Calculations on the Hf_Si–v_O pair in α-quartz SiO2 (charge +1, spin 1/2, about C1 symmetry, nucleus: Hf with 3 O at 1.88 Å, part of the defect, 3.02 Å from the atom with the most spin) with DD-PBE0 on HSE06 geometries (remark: this charge is never the stable one) yield a Voronoi spin population of the atom of 0.288 electrons.

With LAK on r2SCAN geometries, we obtain for an O vacancy (charge +1; the missing O was bonded to 2 Ga and 1 Zn; nearest metals Ga at 1.6 Å, Zn at 2.6 Å, Ga at 2.7 Å, Ga at 2.9 Å and Ga at 3.1 Å) in amorphous InGaZnO_x (In/Ga/Zn molar ratio 1/2/1) (remark: not checked against measurements; a learned potential made the glass; this form is never the stable one in HSE06) a standard deviation of the full EPR spectrum due to In, Ga and H hyperfine splittings of 131.6 mT, a root-mean-square width of the entire electron spin resonance spectrum arising from indium, gallium and hydrogen hyperfine interactions (neglecting the nucleus that broadens it most) of 8.3 mT and an unpaired-spin participation ratio relative to the cell size (about 170 atoms) of 0.026.

With transition-state theory on HSE06-D3(BJ)//r2SCAN+rVV10, we obtain for the reaction N-H* + HfCpCl3 → N-Hf(C5H5)Cl2* + HCl (HfCpCl3 = trichloro(cyclopentadienyl)hafnium) on amorphous Si3N4 with surface densities of 4.3 NH2 and 4.3 NH per nm² (lateral cell area 1.16 nm², under 10 Pa of gas) (remark: not checked against measurements; its edge-sharing tetrahedra may be unusually reactive; one patch of a glass that a learned potential made; the adsorbed by-product has given its proton to another atom; the slab has a lower form) an Arrhenius activation energy for desorption of the gaseous product at 250 °C of 0.54 eV and a log10 k_des (k_des in s⁻¹) for the gaseous product at 250 °C of 11.4.

With r2SCAN+rVV10 + harmonic transition-state theory on rescaled rev-vdW-DF2 geometries and vibrations, we obtain for subsurface H migration toward the (111) surface of Al (areal density 2.0 H atoms/nm², from the strongest binding site no more than 2.15 Å below the surface to the strongest one on it, ignoring tunnelling) a lg(k/s⁻¹) at 200 °C of 12.5, a lg(k/s⁻¹) at 300 °C of 12.7 and a lg(k/s⁻¹) at 400 °C of 12.8.

With PBEsol, we obtain for the (2-1-10) surface of Ru (space group P63/mmc) (unreconstructed, terrace ending in a close pair of planes, vicinal to (10-10), second lowest-energy edge termination in PBEsol, whose least coordinated atom is Ru with 5 neighbours) (remark: not checked against measurements) a work function of 4.24 eV. When Ru (hcp, P63/mmc) is measured, the work function is 4.71 eV (298 K).

Calculations on CH3CH2C_ads on cobalt (0001) with rev-vdW-DF2 (remark: this method missed its lab check) yield a formation energy relative to CH4(g) and H2(g) of 1.85 eV.

Calculations on B on Si's site in diamond cubic Si (space group Fd-3m) (in its lowest form at each charge) with DD-r2SCAN yield a relaxation volume (charge state -1, electron reservoir at the VBM) of -18.0 Å³, a relaxation volume of the defect with charge -1, electron chemical potential at the CBM of -15.3 Å³, a change in formation energy per unit tensile biaxial strain in the (001) plane for charge state -1 with the Fermi level at the valence band maximum of 141 meV/% and a dE^f/dε under [110] uniaxial tension, charge state -1, E_F = E_V of 66 meV/%.

Calculations on the aqueous half-reaction [MoOF4(H2O)]⁻ + e⁻ ⇌ [MoF4(OH)2]²⁻ with PBE0-D3(BJ)/SMD//B3LYP-D4 with 12 explicit outer waters (remark: the method's mean absolute error on like measurements is 0.19 V) yield a standard reduction potential on the SHE scale of -0.63 V.

With HSE06 on r2SCAN geometries, we obtain for an O atom (bonded to 1 In, 1 Ga and 2 Zn; to 1 In, 1 Ga and 1 Zn without the defect; 3.07 Å from the defect) at interstitial H (charge -1; as H on metal; nearest metals Ga at 1.7 Å, Zn at 1.7 Å, Ga at 3.0 Å, In at 3.3 Å and Ga at 3.4 Å) in amorphous InGaZnO4 (remark: such values missed their lab check; a learned potential made the glass; the structure isn't a minimum in HSE06; usually not the lowest form at this charge) a ¹⁷O NMR quadrupolar coupling parameter C_Q of -3.34 MHz.

Calculations on free-electron attachment to gas-phase Cu(PH3) producing the atomic copper anion and neutral PH3 with ωB97M-V//ωB97X-D3(BJ) (remark: not checked against measurements) yield a thermodynamic threshold (T = 0 K) of -0.67 eV.

Calculations on the etch step (*Ge)SiF3 + HF(g) → *GeH + SiF4(g) (HF breaking the last Si-Ge back bond; once the site has reacted with 2 HF) on Si0.5Ge0.5(100)-(2×1), with one H on each dimer atom (at a site where one Si atom starts bonded to F at 1.58, F at 1.59, F at 1.59, Ge at 2.37 Å, 1.22 nm² cell) with r2SCAN+rVV10 (remark: one random arrangement of the alloy) yield a Si-F separation at the saddle point (bond formed in the reaction) of 1.91 Å, a Ge-H separation at the saddle point (bond formed in the reaction) of 1.86 Å, an interatomic F-H distance in the activated complex (bond cleaved by the reaction) of 1.18 Å, an interatomic Si-Ge distance in the activated complex (bond cleaved by the reaction) of 2.67 Å and a lower bound for the TS imaginary mode (magnitude) of 971 cm^-1.

With PBE0-D3(BJ)//ωB97X-D3(BJ), we obtain for the gas-phase dissociative ionization e⁻ + GeCl2(thf) → GeCl2 + THF⁺ + 2 e⁻ (thf: tetrahydrofuran) (remark: not checked against measurements) a thermodynamic threshold (T = 0 K) of 9.84 eV.

Calculations on SiHMe3 adsorbed on fluorinated monoclinic HfO2(001), with 7.6 bridging F per nm² (molecularly adsorbed at 0.95 per nm²) with HSE06-D3//r2SCAN+rVV10 (remark: not checked against measurements; one of several forms of this termination; the surface is metastable, as it has a lower form) yield an adsorption energy E_ads (negative = exothermic) of -0.97 eV.

With one-shot HSE06 on r2SCAN+rVV10 orbitals and geometries, we obtain for a free-standing (001) film of 8 cation layers cut from polar orthorhombic (Pca21) Hf0.5Zr0.5O2 (polar axis c, Hf and Zr in alternate planes, with 1 × (OH⁻ added on the positive face and H⁺ added on the negative face) per 26 Å² cell) (remark: not checked against measurements; rough, as the bare film leaves this phase) an E(products) − E(reactants) per pair of charges put on the faces when the bare slab takes up H2O of -0.816 eV.

With ωB97M-V//ωB97X-D3(BJ), we obtain for InH(NH3)⁺ → H⁺ + In(NH3) in the gas phase (remark: not checked against measurements) a fragmentation energy at 0 K of 9.13 eV.

Calculations on the gas-phase dissociative electron attachment e⁻ + C3H8 → nPr⁻ + H (parent molecule: propane) with r2SCAN-D4//ωB97X-D3(BJ) (remark: not checked against measurements) yield a thermodynamic threshold (T = 0 K) of 4.27 eV.

Calculations on shear displacement of 1/2[1-10] across the (111) slip plane in cubic AlAs (space group F-43m, #216) (shuffle-type slip, 10×10²⁰ e⁻/cm³ of free carriers) with r2SCAN (remark: not checked against measurements) yield an unstable stacking energy, atoms relaxed only perpendicular to the fault plane of 1058 mJ/m², a normalized displacement at the GSFE curve maximum, with atoms relaxed only normal to the fault plane of 0.5 and a theoretical shear strength from the maximum slope of the γ-surface slip path, with relaxation only perpendicular to the slip plane of 8.53 GPa.

Calculations on gaseous TiCl2(NEt2)⁺ (singlet, rearranged, cation of: dichloro(diethylamido)titanium) with ωB97X-D3(BJ) yield a shortest d(Ti–Cl) of 2.143 Å and a Ti–N interatomic distance of 1.761 Å.

Calculations on the gas-phase ion-pair formation e⁻ + NbBr2 → NbBr⁺ + Br⁻ + e⁻ with r2SCAN-D4//ωB97X-D3(BJ) (remark: not checked against measurements) yield a thermodynamic threshold (T = 0 K) of 8.23 eV.

Calculations on one HF molecule in amorphous carbon-doped silicon oxide (SiCOH) with a methyl/Si molar ratio of two thirds (represented by Si27C18O45H54) (at the migration bottleneck of one glass model, centred 1.93 Å from the nearest atom before gas insertion, tightest contact 2.10 Å from guest H to host H) with r2SCAN+rVV10 (remark: not checked against measurements; the glass is a bond-switching model; the gas only turns or shifts at the saddle) yield an E_TS − E_gas for permeation (TS: highest point of the easiest path through the glass, gas: free-gas reference state) of -0.23 eV, an overall diffusion barrier along the optimal minimum-energy path (MEP) through the glass, referenced to the lowest-energy site of 0.30 eV and a zero-point contribution to the permeation barrier of 0.02 eV.

Calculations on CCCCC(ads) → CCC(ads) + C2(ads) on δ-Ni2Si(100) with Ni termination, axes b < a < c with RPBE//rev-vdW-DF2 (remark: the surface itself rearranges) yield an activation energy (E_a) relative to the adsorbed reactant state of 1.71 eV.

With HSE06, we obtain for the v_Al–v_O pair in alpha-Al2O3 (space group R-3c, #167) (global-minimum configuration found for each charge state) (remark: not checked against measurements) a (0/-1) acceptor level above the valence band of 1.64 eV, a shift per unit pressure of the (0/-1) defect level measured from the valence band edge, E_T − E_V of 3 meV/GPa and a pressure coefficient of E_C − ε(0/-1) of 49 meV/GPa.

With r2SCAN-D4//ωB97X-D3(BJ), we obtain for the loss of H⁻ from ReO2H on gas-phase electron attachment to leave neutral ReO2 (remark: not checked against measurements; a ground state's spin is unsure) a thermodynamic threshold (T = 0 K) of 2.61 eV.

With PBEsol, we obtain for Sc-doped polar orthorhombic HfO2 (Pca2₁) with Sc on 6.25% of cation sites and charge-compensating vacancies on 1.56% of O sites ((001)-oriented film, ε = +2% (biaxial), one Hf30Sc2O63 special quasirandom structure, monodomain, x1 along the long cell axis, x3 along P referenced to fluorite) (remark: not checked against measurements) a stress-form piezoelectric constant (e33) of -1.84 C/m², a stress-form piezoelectric constant (e31) of -2.62 C/m², a stress-form piezoelectric constant (e32) of -1.64 C/m², a stress-form piezoelectric constant (e15) of -0.52 C/m² and a stress-form piezoelectric constant (e24) of 0.46 C/m².